Computed values

Task: estimate the rev-vdW-DF2 result for the band of the torsion of OH bonded to Hf (one mode per cell) at the reacting site before the step O-Hf(C5H5)(NMe2)(OH)* + H2O → O-Hf(C5H5)(OH)2* + HNMe2 (earlier: HfCp(NMe2)3 binds at O-H and loses NMe2 as HNMe2, then H2O replaces the grafted group's NMe2 with OH, releasing HNMe2) on α-cristobalite SiO2(101) with 4.9 single silanols per nm² (1.6 nm² cell) (remark: such values missed their lab check in r2SCAN+rVV10; less sure, as it couples to atoms that were held).
Answer: harmonic vibrational wavenumber ν̃ 549 cm⁻¹